{"compound": "MgSiO3 with an amorphous structure", "system": "reaction Si-O + HF → Si-F + H-O of one molecule with one Si-O bond, minimum over the sampled bonds of this type", "method": "r2SCAN on r2SCAN+rVV10 geometries", "remark": "the same calculation in r2SCAN+rVV10 missed its lab check on reaction energies; a learned potential made the glass; the search is unsure in glasses with a metal", "reaction energy (from the free gas and the empty glass, negative if favourable) [eV]": -1.07}
{"compound": "gas-phase reaction cyclo[C(CH3)CH2CH2CHCHCH] → cyclo[C(CH2)CH2CHCHCHCH] + H2", "method": "PBE0-D3(BJ)", "remark": "not checked against measurements", "reaction enthalpy at 298 K [kJ/mol]": 128.3, "reaction entropy at 298 K and 1 bar [J/(mol K)]": 120}
{"compound": "gaseous HfI4", "method": "PBE0-D3(BJ)", "dipole moment [D]": 0.00, "HOMO energy [eV]": -7.90, "calculated HOMO-LUMO gap [eV]": 5.34, "zero-point energy [kJ/mol]": 6.4, "standard entropy at 298 K [J/(mol K)]": 426, "harmonic wavenumber of the strongest infrared band [cm-1]": 218}
{"compound": "gas-phase ion-pair formation e⁻ + HfCp2(OMe)2 → HfCp2(OMe)⁺ + OCH3⁻ + e⁻", "method": "B2GP-PLYP-D3(BJ)//ωB97X-D3(BJ)", "remark": "not checked against measurements", "thermochemical threshold energy at 0 K [eV]": 8.27}
{"compound": "gas-phase reaction ZnMe2 + H2O → ZnMe(OH) + CH4", "method": "transition-state theory on r2SCAN-D4//PBE0-D3(BJ)", "remark": "not checked against measurements; the barrier from the reactants' complex may be much higher", "log10 of the rate per molecule in s⁻¹ under 100 Pa of the co-reactant (200 °C)": -3.4, "log10 of the rate per molecule in s⁻¹ under 100 Pa of the co-reactant (300 °C)": -2.1, "log10 of the rate per molecule in s⁻¹ under 100 Pa of the co-reactant (400 °C)": -1.2}
{"compound": "thin-film stack with amorphous HfO2 over amorphous InGa3Zn2O8", "system": "at interface 2", "method": "HISS", "remark": "one small model of the interface; the same calculation in HSE06 missed its lab check", "valence band offset (VBM of amorphous InGa3Zn2O8 less that of amorphous HfO2) [eV]": -0.13, "conduction band offset (CBM of amorphous HfO2 less that of amorphous InGa3Zn2O8) [eV]": 2.68}
{"compound": "5-cation-layer free-standing (100) slab of NaCl-type AlN (Fm-3m)", "system": "bare surfaces", "method": "one-shot HSE06 on r2SCAN+rVV10 orbitals and geometries", "remark": "not checked against measurements; the k-mesh can miss a band edge", "ionisation energy (mean of both faces) [eV]": 5.53, "electron affinity (mean of both faces) [eV]": 1.09, "calculated band gap (counting any surface states) [eV]": 4.43}
{"compound": "methylated silica glass (SiCOH) with equal numbers of methyl groups and Si atoms (simulation cell Si22C22O33H66)", "system": "reaction Si-CH3 + H2 → Si-H + CH4 of one molecule with one Si-CH3 bond, for one 1.85 Å Si–C bond selected for low transition-state energy, attacked Si coordinated by 2 O and 2 C, leaving C by 3 H and 1 Si, at 111°, 111° and 113° to the breaking bond", "method": "r2SCAN+rVV10", "remark": "the glass is a bond-switching model; other bonds change too", "zero-point correction to the transition-state energy (relative to the free gas and the empty glass) [eV]": 0.13}
{"compound": "HfSiO4", "space_group": "I41/amd", "system": "interstitial F", "method": "r²SCAN", "distance from the F atom to its nearest neighbour, Si (charge +1) [Å]": 1.63, "distance from the F atom to its nearest neighbour, O (charge 0) [Å]": 1.90}
{"compound": "Cu2O", "space_group": "Pn-3m", "system": "interstitial Ni", "method": "r2SCAN with HSE06 band edges", "remark": "a lower state may be missing; a further charge may be stable", "highest stable charge [e]": 1, "lowest stable charge [e]": 0.00}
{"compound": "gas-phase dissociation SiI(OMe) → Si(OMe) + I", "method": "CCSD(T)//ωB97X-D3(BJ)", "remark": "not checked against measurements", "bond dissociation energy at 0 K [eV]": 3.08}
{"compound": "TiN (100), bare", "system": "reaction [C6H5N]H* + MoF6 → [C6H5N]MoF5* + HF at a full inhibitor layer of aniline (bound by aniline → C6H6N* + ½ H2; 4.5 per nm²), 1.78 nm² surface unit cell", "method": "rev-vdW-DF2//r2SCAN+rVV10", "remark": "not checked against measurements", "reaction energy (from the separated reactants to the adsorbed products) [eV]": 0.44, "reaction energy (from the separated reactants to the separated products) [eV]": 0.04}